Q: What does r2SCAN+SOC give for hexagonal Nb$_3$CN$_2$ in P$\bar{6}$m2?
A: The DOS near E$_F$ (about ±0.4 eV) is 0.389 states/eV per atom.

Task: estimate the v2-sregTM result for RhPt8 in I4/mmm.
Answer: DOS near E$_F$ (about ±0.4 eV) 1.569 states/eV per atom

Task: estimate the GGA-PBEsol result for a tungsten-for-bismuth substitution (W$_{\mathrm{Bi}}$) in rhombohedral Sc$_2$BiS in R$\bar{3}$m (1 in 7).
Answer: DOS near E$_F$ (about ±0.4 eV) 0.622 states/eV per atom

Task: estimate the HISS result for tetragonal ordered Zr$_{0.5}$Ti$_{1.5}$Ru in P4/mmm.
Answer: DOS near E$_F$ (about ±0.4 eV) 0.526 states/eV per atom

Task: estimate the GGA-PBEsol result for a titanium-for-scandium substitution (Ti$_{\mathrm{Sc}}$) (next to 2 Hf, 9 Sc and 1 Zr) in triclinic Sc$_8$Hf$_2$Zr in P$\bar{1}$ (1 in 24).
Answer: DOS near E$_F$ (about ±0.4 eV) 1.497 states/eV per atom

Task: estimate the r²SCAN result for orthorhombic InAu$_2$Bi in Pmmn.
Answer: DOS near E$_F$ (about ±0.4 eV) 0.369 states/eV per atom

Q: What does GGA-PBEsol give for a neutral Pt-on-Sc antisite in ScPt5P in P4/mmm (28-atom cell)?
A: The DOS near E$_F$ (about ±0.4 eV) is 0.443 states/eV per atom.

Task: estimate the HSE result for hexagonal MoP in P$\bar{6}$m2.
Answer: DOS near E$_F$ (about ±0.4 eV) 0.312 states/eV per atom

Q: What does GGA-PBEsol give for a neutral missing barium atom (v$_{\mathrm{Ba}}$) (site 2 of 2) in trigonal Ba$_3$ScFe$_2$O$_9$ in P$\bar{3}$m1 (30-atom cell)?
A: The DOS near E$_F$ (about ±0.4 eV) is 0.278 states/eV per atom, the spin polarization near the Fermi level is -31.87 %, the net spin magnetic moment per cell is 12 Bohr magnetons and the maximum site-projected spin moment is 2.161 Bohr magnetons.

Q: What does GGA-PBEsol give for Eu substituting for Sr (next to 12 Al, 1 Ca and 3 Sr) in Sr3CaAl8 in Cm (1 in 9)?
A: The DOS near E$_F$ (about ±0.4 eV) is 0.641 states/eV per atom, the spin polarization near the Fermi level is 22.01 %, the net spin magnetic moment per cell is 7.076 Bohr magnetons and the maximum site-projected spin moment is 6.820 Bohr magnetons.

Task: estimate the r2SCAN+D3(BJ)-ATM result for neutral hydrogen at an interstitial site (H$_{\mathrm{i}}$) in orthorhombic AuAg$_{14}$Zn in Amm2 (32-atom cell).
Answer: DOS near E$_F$ (about ±0.4 eV) 0.240 states/eV per atom

Task: estimate the WC result for a neutral Al vacancy (next to 3 As and 3 P) in GaAl6P3As4 in P-1 (28-atom cell).
Answer: DOS near E$_F$ (about ±0.4 eV) 0.424 states/eV per atom

Task: estimate the GGA-PBEsol result for neutral antisite zinc on the nickel sublattice (Zn$_{\mathrm{Ni}}$) (site 2 of 2) in hexagonal Ni$_6$ZnSn in P$\bar{6}$m2 (24-atom cell).
Answer: DOS near E$_F$ (about ±0.4 eV) 1.089 states/eV per atom and maximum site-projected spin moment 0.000 Bohr magnetons

Q: What does r²SCAN give for trigonal MnCo$_2$As$_2$ in P$\bar{3}$m1?
A: The DOS near E$_F$ (about ±0.4 eV) is 0.686 states/eV per atom, the spin polarization near the Fermi level is -12.87 % and the maximum site-projected spin moment is 3.933 Bohr magnetons.

Q: What does r2SCAN+SOC give for a neutral C interstitial in ZrCuAl2 in P4/mmm (32-atom cell)?
A: The DOS near E$_F$ (about ±0.4 eV) is 0.338 states/eV per atom.

Q: What does BEEF-vdW give for P substituting for Te (site 4 of 4) in Hf4PtSe6Te4 in P3m1 (8.33% P)?
A: The DOS near E$_F$ (about ±0.4 eV) is 0.214 states/eV per atom.

Task: estimate the GGA-PBEsol result for a neutral missing manganese atom (v$_{\mathrm{Mn}}$) in tetragonal MnRu$_2$As in P4/mmm (32-atom cell).
Answer: DOS near E$_F$ (about ±0.4 eV) 0.595 states/eV per atom, spin polarization near the Fermi level 48.96 %, net spin magnetic moment per cell 22.94 Bohr magnetons and maximum site-projected spin moment 3.227 Bohr magnetons

Task: estimate the optB88-vdW result for a neutral missing tantalum atom (v$_{\mathrm{Ta}}$) in monoclinic PdTa$_2$Te$_6$ in C2/m (27-atom cell).
Answer: DOS near E$_F$ (about ±0.4 eV) 0.434 states/eV per atom

Task: estimate the HSE result for a neutral Ag vacancy (site 1 of 3) in Ba2Ag4Zn3Ga in P-4m2 (30-atom cell).
Answer: DOS near E$_F$ (about ±0.4 eV) 0.463 states/eV per atom

Q: What does GGA-PBEsol give for a cadmium-for-magnesium substitution (Cd$_{\mathrm{Mg}}$) (6-fold site) in majindeite (Mg$_2$Mo$_3$O$_8$) (1 in 4) (remark: doubtful: a label or description may not fit the structure that was computed)?
A: The DOS near E$_F$ (about ±0.4 eV) is 0.091 states/eV per atom.

Q: What does optB88-vdW give for a lutetium-for-yttrium substitution (Lu$_{\mathrm{Y}}$) in orthorhombic Y$_2$FePt$_3$Si$_4$ in C222 (1 in 6)?
A: The DOS near E$_F$ (about ±0.4 eV) is 0.432 states/eV per atom.

Q: What does HSE give for monoclinic SrMg$_3$Cu in P2$_1$/m?
A: The DOS near E$_F$ (about ±0.4 eV) is 0.462 states/eV per atom.

Task: estimate the r²SCAN result for monoclinic NbV$_7$B$_8$ in C2.
Answer: DOS near E$_F$ (about ±0.4 eV) 0.340 states/eV per atom and mixing energy relative to VB and NbB in the I41/amd structure 32.05 meV atom⁻¹

Task: estimate the optB88-vdW result for BaSb3 in C2/m.
Answer: DOS near E$_F$ (about ±0.4 eV) 0.198 states/eV per atom

Q: What does HSE03 give for a neutral C interstitial in PtAgCuAl9 in P4mm (48-atom cell)?
A: The DOS near E$_F$ (about ±0.4 eV) is 0.274 states/eV per atom.

Task: estimate the r2SCAN+SOC result for Zr5Pb3Te in P63/mcm.
Answer: DOS near E$_F$ (about ±0.4 eV) 0.471 states/eV per atom

Task: estimate the r2SCAN+SOC result for neutral antisite platinum on the copper sublattice (Pt$_{\mathrm{Cu}}$) in rhombohedral Ca$_2$Pt$_3$Cu in R$\bar{3}$m (24-atom cell).
Answer: DOS near E$_F$ (about ±0.4 eV) 0.515 states/eV per atom

Task: estimate the vdW-DF3-opt1 result for orthorhombic RuC$_2$ in Pmmn.
Answer: DOS near E$_F$ (about ±0.4 eV) 0.575 states/eV per atom

Q: What does DFT-LDA give for a tungsten-for-tantalum substitution (W$_{\mathrm{Ta}}$) (site 1 of 2) in hexagonal Ta$_4$SnC$_2$As in P$\bar{6}$m2 (1 in 16)?
A: The DOS near E$_F$ (about ±0.4 eV) is 0.400 states/eV per atom.

Q: What does r²SCAN give for a neutral missing zirconium atom (v$_{\mathrm{Zr}}$) (15-fold site) in orthorhombic Zr$_3$AlS in Cmcm (30-atom cell)?
A: The DOS near E$_F$ (about ±0.4 eV) is 0.640 states/eV per atom.

Task: estimate the HISS result for a neutral missing tantalum atom (v$_{\mathrm{Ta}}$) (site 2 of 2) in orthorhombic Ta$_2$NbWS$_8$ in Pmm2 (24-atom cell).
Answer: DOS near E$_F$ (about ±0.4 eV) 0.367 states/eV per atom

Q: What does GGA-PBEsol give for an indium-for-lead substitution (In$_{\mathrm{Pb}}$) in cubic PbNbO$_3$ in Pm$\bar{3}$m (14.3% In)?
A: The DOS near E$_F$ (about ±0.4 eV) is 0.324 states/eV per atom.